r2SCAN+rVV10 run on Si(100)-(2×1), with one H on each dimer atom, reaction Si-H* + MoCl5 → Si-MoCl4* + HCl (ligand exchange on a hydrogen-ended surface), 1.18 nm² cell finished: Mo–Si distance for the bond formed in the reaction, in the product = 2.50 Å